DFT results

- an adlayer of SiF on Rh(211), 1.07 nm² cell: RPBE//rev-vdW-DF2 (remark: the surface itself rearranges; at best metastable in rev-vdW-DF2; a forced packing, past saturation) average formation energy ΔE_form per adsorbed species at 13.1 adsorbates/nm², with gaseous HF, SiH₄ and H₂ as references -2.00 eV
- aqueous oxidation of the Si-Si bond of Si(OSiH3)(SiH3)(OH)-SiH3 (a cluster model of silicon with oxygen) by peracetic acid, 3 further explicit waters, etchant at 1 mol/L, multistep oxidation: PBE0-D3(BJ)/SMD//B3LYP-D4 (remark: this method missed its lab check) complexation free energy at 25 °C (reactant complex minus separated reactants) 18.6 kJ/mol, Gibbs activation energy ΔG‡ of TS1 measured from the separate reactants (3 H transfers with formation of the Si-O bond, 25 °C) 66.8 kJ/mol, G(adduct intermediate) − G(separated reactants) at 25 °C 52.8 kJ/mol, Gibbs free energy of TS2 (Si–O bond formation, Si–Si and O–O bond cleavage, 2 H transfers) relative to the separated reactants at 25 °C 72.5 kJ/mol, Gibbs free energy change from the separated reactants to the product complex at 25 °C -508.8 kJ/mol
- bare Cu(111), Cl atom (bonded to 3 Cu of the surface) of reacted SiCl2 (split into ClSi (on Cu) and Cl (on Cu)), coverage 1.14 per nm²: PBEsol ΔSCF on r²SCAN+rVV10 geometries (remark: its lab check passed, but had no case like this; other products may be lower) Fermi-referenced Cl 2p3/2 XPS binding energy calibrated to a single measured peak 198.41 eV
- the product complex of the gas-phase protolysis Ru(C2H5)Cp(CO)2 + N2H4 → Ru(NH2NH)(C2H5)(CO)2 + CpH, singlet: ωB97X-D3(BJ) ΔS(298 K, 1 bar) relative to separated reactants -169.0 J/(mol K), total Hirshfeld charge of the reactant 1 fragment 0.01 e
- Si₄O₅N₂ on Si(001), Si dangling bond (backed by three Si, a model of the Pb1 centre) with added SH near the interface, 1.1 Å into the Si from interface 2: HSE06 hybrid DFT (remark: one site in one model; this method missed its lab check) isotropic part of the 33S hyperfine tensor at the atom with the largest spin, charge state +1 16.0 MHz
- all-amorphous La₂O₃-on-SiO₂ stack, model's 7 O atoms bonded to three La and one Si in the amorphous SiO2 in a stack: PBEsol on HSE06 geometries (remark: atoms' shifts narrowly missed their lab check; one small model of the interface; includes this model's interface dipole) average initial-state binding-energy shift ΔE_B of the O 1s level from its mean in the interior of the amorphous La₂O₃ 0.76 eV, initial-state O 1s XPS shift (minimum, referenced to the average peak position inside the amorphous La₂O₃ film) 0.61 eV, highest O 1s core-level BE shift excluding final-state effects, referenced to the mean line inside the amorphous La₂O₃ 0.90 eV
- InGaZnO₄ (amorphous, low density, 5.24 g/cm³), In atom (neighbours O at 2.06, 2.10, 2.13, 2.16 and 2.33 Å; nearest metal Zn at 2.98 Å; 4.39 Å from the defect) at an O vacancy holding one H (charge 0; as H on metal; the missing O was bonded to 1 In, 1 Ga and 1 Zn; nearest metals Ga at 1.7 Å, Zn at 1.9 Å, Zn at 2.9 Å, In at 3.1 Å and In at 3.6 Å): LAK on r²SCAN geometries (remark: not checked against measurements; a learned potential made the glass; it may ionize in a larger cell; the isotropic part lacks core polarization) isotropic hyperfine parameter a for In-115 288 MHz, ¹¹⁵In hyperfine interaction along the principal axis of weakest coupling 283 MHz, principal ¹¹⁵In hyperfine coupling constant of intermediate magnitude 284 MHz, ¹¹⁵In hyperfine interaction along the principal axis of strongest coupling 295 MHz
- the reaction MoO2Br* → MoO2* + Br* on Mo(110): optB88-vdW//rev-vdW-DF2 (remark: this method puts whole depositions too far uphill) reaction energy E_rxn, non-interacting separate adsorbates -0.51 eV
- surface-hydroxylated (1̄11)-oriented monoclinic HfO₂ carrying 2.3 terminally bound and 2.3 bridged OH per nm², reaction Hf(NMe2)4 → HfC6H18N3* + C2H6N(H)* (in which the surface's O-H bond parts, with what it took from the surface in brackets; Hf(NMe2)4 = tetrakis(dimethylamido)hafnium), 1.31 nm² cell, gas at 10 Pa: transition-state theory on ωB97M-V//r²SCAN+rVV10 (remark: r2SCAN+rVV10 missed its lab check on sticking probabilities; with estimated vibrations) log10 of net reaction events per site per second at 150 °C, disregarding competing reactions -2.5, log10 of net reaction events per site per second at 250 °C, disregarding competing reactions 0.4, log10 of net reaction events per site per second at 350 °C, disregarding competing reactions 2.4, log10 of net reaction events per site per second at 450 °C, disregarding competing reactions 3.6
- Au [#225], substitutional F (FAu): DFT (PBEsol) (remark: not checked against measurements) relative formation energy of F (most stable site = 0) 0.00 eV
- fluorinated bixbyite In2O3(111), with 3.4 F per nm², reaction In* + 3 F* + 2 Sn(acac)2(g) → In vacancy + InF(acac)2(g) + 2 SnF(acac)(g) at a top In atom (originally bonded to 3 O and 3 F), 1.78 nm² cell: rev-vdW-DF2//r²SCAN+rVV10 (remark: r2SCAN+rVV10 missed its lab check on which materials etch) overall reaction energy, normalised to the number of atoms removed 3.97 eV
- Ru(0001) with no preadsorbed species, band of the bend of CH bonded to two C and Ru (mixed with the bend of NH bonded to C and Ru; C-C stretch of CH bonded to two C and Ru; the 4th highest in wavenumber of 7 such; 3 modes per cell) at the reacting site after the step aniline → NHPh* + H* (aniline dissociates at a bond to H), 1.0 nm² cell: r²SCAN+rVV10 (remark: the product may have lower forms) contribution of the assigned motion to the band 62 %
- Ni(CH3N(CH3)CH2C(CH3)O) adsorbed on Ni/Si-terminated NiSi(010) (axes b < a < c): rev-vdW-DF2 shortest interfacial Ni–Si bond, adsorbate Ni to surface Si 2.16 Å, nearest-neighbor distance from adsorbate Ni to surface Ni 2.49 Å, shortest interfacial C–Si bond, adsorbate C to surface Si 2.02 Å, shortest interfacial O–Si bond, adsorbate O to surface Si 1.68 Å, r_max(C–C), adsorbate-internal bonds 1.53 Å, C–O bond length in the adsorbate 1.44 Å
- amorphous oxide with a metal composition of In:Ga:Zn = 10:1:1, O atom (bonded to 3 In; to 3 In and 1 Zn without the defect; 3.49 Å from the defect) at interstitial H (charge -1; as H on metal; nearest metals In at 1.8 Å, In at 1.8 Å, In at 3.2 Å, In at 3.3 Å and In at 3.5 Å): HSE06 on r²SCAN geometries (remark: such values missed their lab check; a learned potential made the glass; usually not the lowest form at this charge; includes a lasting rearrangement of the glass) C_Q(¹⁷O) 2.79 MHz
- c-Si, O interstitial defect complexed with substitutional Zn (Oᵢ–Zn(Si)), charge 0, atom: Si with 1 O at 1.73 Å and 3 Si at 2.33 to 2.48 Å, 1.7 Å from the defect: r²SCAN ΔSCF (remark: such values missed their lab check; one k-point can split like atoms by about 0.3 eV; the frozen core may make Si's shifts 10 to 20% too large) Si 2p core-level shift relative to the perfect crystal 1.23 eV, initial-state component of the silicon 2p XPS chemical shift, referenced to the defect-free host 1.08 eV, final-state relaxation contribution to the Si 2p BE shift from the perfect-lattice value 0.15 eV
- gas-phase oxidative addition WCp2 + H2 → WH2Cp2: ωB97X-D3(BJ) product H-H distance (bond broken in the reaction) 2.14 Å, residual Mayer bond order of the cleaved H-H bond in the product 0.00, newly formed W–H bond distance in the product 1.70 Å, Mayer bond order of the product's new tungsten–hydrogen bond 0.90, Hirshfeld charge of the tungsten atom in the product 0.17 e